Simulation summary

1. aqueous [Ce(C2H4O2)(OH)(H2O)7]³⁺ ion, capped square antiprismatic, singlet, ligand bound by 1 carboxyl O, protonated at carboxyl O; ligand, in any protonation state: acetate: B3LYP-D4/C-PCM with 12 explicit outer waters mean cerium–carboxyl oxygen bond length 2.606 Å, average Ce–OH bond length 2.060 Å, Ce–water bond distance (avg.) 2.536 Å, count of donated hydrogen bonds to outer-sphere water 13, count of accepted hydrogen bonds from outer-sphere water 4
2. acac* + O* → CH3C(O)CHC(CH2)O* + OH* on the Cu(111) surface, acac: acetylacetonate: rev-vdW-DF2 (remark: not checked against measurements) reaction energy with each species adsorbed separately -0.13 eV
3. Mo(321) with adsorbed Al(CH3)F: RPBE//rev-vdW-DF2 (remark: the same calculation in rev-vdW-DF2 missed its lab check) ΔEf [Al(s), CH4(g), HF(g), H2(g) reference] -2.06 eV
4. cyclo[CH2CH2CH2CH2CH2CH] adsorbed on Pt(111): r2SCAN+rVV10//rev-vdW-DF2 (remark: the same calculation in rev-vdW-DF2 missed its lab check) ΔE_form (ref. CH4(g) and H2(g)) 3.73 eV
5. dissociation of adsorbed Al(CH3)3Cl into adsorbed Al(CH3)3 and Cl on Rh(211): harmonic transition-state theory on r2SCAN+rVV10//rev-vdW-DF2 (remark: the same calculation in rev-vdW-DF2 missed its lab check on barriers; a pose with a barely broken bond is lower; the saddle is mainly another motion than the bond's breaking; the slab's lower magnetic state isn't used; further bonds break past the saddle) log10(kf/s⁻¹) at 200 °C 10.6, log10(kf/s⁻¹) at 300 °C 11.0, log10(kf/s⁻¹) at 400 °C 11.3
6. OH-covered a-SiO2 with 4.1 OH nm⁻², reaction O-H* + O-AlEt2* → (O)2AlEt* + C2H6 (later ligand exchange; following O-H* + AlEt3 → O-AlEt2* + C2H6; the grafted Al is bonded to one O and one OH of the surface), surface cell area 1.45 nm²: rev-vdW-DF2//r2SCAN+rVV10 (remark: r2SCAN+rVV10 missed its lab check on barriers; a higher saddle may lie on the way; one patch of a glass that a learned potential made) activation energy 0.49 eV, backward barrier from the adsorbed products 1.64 eV
7. Si (space group Fd-3m, #227), stretched along [111] with all other stress components relaxed to a constant 2 GPa hydrostatic tension, stress and strain in excess of their hydrostatic values: r2SCAN meta-GGA deformation enthalpy at 15% elongation 211.5 meV/atom, deformation enthalpy at 17.5% elongation 271.0 meV/atom, deformation enthalpy at 20% elongation 330.4 meV/atom
8. InGaZnO4 in the amorphous phase, O atom (bonded to 1 In and 3 Zn; 2.53 Å from the defect) at an O vacancy holding one H (charge -1; as H on metal; the missing O was bonded to 2 In, 1 Ga and 1 Zn; nearest metals In at 2.1 Å, Ga at 2.1 Å, Zn at 2.2 Å, In at 2.3 Å and Zn at 3.3 Å): HSE06 on r2SCAN geometries (remark: such values missed their lab check; a learned potential made the glass; it may ionize in a larger cell; metals trap two of the electrons, and in HSE06 such forms are almost never as stable as charge +1) ¹⁷O C_Q -1.94 MHz
9. θ-CuAl2 (space group I4/mcm, #140), Hf incorporated on the Al sublattice (Hf_Al): DFT (PBEsol) (remark: not checked against measurements) lowest principal elastic dipole moment (positive sign: defect expands the lattice) -0.4 eV, middle principal value of the elastic dipole tensor Pij (positive = expands the crystal) 3.6 eV, largest principal value of the elastic dipole tensor (positive for lattice expansion) 6.2 eV
10. 4H-SiC(000-1):H, reaction SiCl2(g) + H* → SiHCl2* (insertion in a surface bond) at a surface C atom, surface cell area 0.98 nm²: transition-state theory on rev-vdW-DF2//r2SCAN+rVV10 (remark: not checked against measurements) common logarithm of the barrier-crossing frequency per free site, in s⁻¹, from the gas at 1 Torr and 1100 °C -3.3, common logarithm of the barrier-crossing frequency per free site, in s⁻¹, from the gas at 1 Torr and 1350 °C -2.3, common logarithm of the barrier-crossing frequency per free site, in s⁻¹, from the gas at 1 Torr and 1600 °C -1.6, log₁₀ of the first-order rate constant for reaction from the adsorbed state, in s⁻¹, at 1100 °C 5.7
11. InP, Ir incorporated on the In sublattice (Ir_In), M_tot = 0 μ_B at q = +2, M_tot = 1 μ_B at q = +1: HSE06 hybrid DFT (remark: such values missed their lab check) reorganization energy in charge state +2, from the optimized geometry of charge state +1 0.18 eV, Huang-Rhys parameter for charge state +2, from the relaxed geometry of charge state +1 11, effective phonon frequency ħΩ for charge state +2 in the +2/+1 configuration coordinate diagram 14 meV, reorganization energy in charge state +1, from the optimized geometry of charge state +2 0.19 eV, Huang-Rhys parameter for charge state +1, from the relaxed geometry of charge state +2 11, effective phonon frequency ħΩ for charge state +1 in the +2/+1 configuration coordinate diagram 15 meV
12. clean a-HfO2, reaction Hf(OCH3)* + CH3OH(g) → Hf(OCH3)2* + H* (on O) at a top Hf atom (originally bonded to 5 O), surface unit cell of 1.19 nm²: r2SCAN+rVV10 (remark: not checked against measurements; a state may be metastable; one patch of a glass that a learned potential made) energy change on ligand uptake -1.61 eV
13. gaseous GeH(OMe)3⁻, doublet, anion of: trimethoxygermane: ωB97X-D3(BJ) (remark: the ion is at best metastable) min Hirshfeld ρ_spin(OMe) over individual ligands 0.03, maximum Hirshfeld α − β electron population of a single OMe ligand 0.20
14. gas-phase dissociation VO(OMe) → V(OMe) + O: PBE0-D3(BJ)//ωB97X-D3(BJ) (remark: not checked against measurements) BDE at 0 K 6.18 eV
15. RuHCl(CO)3(ads) → RuCl(CO)3(ads) + H(ads) on Al-terminated RuAl(100): harmonic transition-state theory on rev-vdW-DF2 (remark: this method missed its lab check on barriers; the barrier may be too low, as DFT didn't follow the whole path) log10(kf/s⁻¹) at 200 °C 6.5, log10(kf/s⁻¹) at 300 °C 7.6, log10(kf/s⁻¹) at 400 °C 8.4, lg(k_rev/s⁻¹) at 300 °C, site-normalised, unit coverages 7.0
16. clean Si(001)-2×1, strained by −3.0% in its plane, reaction Pb (adatom) + Si (top layer) → Pb (top layer) + Si (adatom) (an adatom's exchange into the top layer), 2.22 nm² cell: transition-state theory on rev-vdW-DF2//r2SCAN+rVV10 (remark: not checked against measurements; a structure isn't fully relaxed) log₁₀ of the first-order rate constant for barrier crossing at 400 °C, in s⁻¹ 2.7, log₁₀ of the first-order rate constant for barrier crossing at 600 °C, in s⁻¹ 5.1, log₁₀ of the first-order rate constant for barrier crossing at 800 °C, in s⁻¹ 6.5, log₁₀ of the first-order rate constant for barrier crossing at 1000 °C, in s⁻¹ 7.5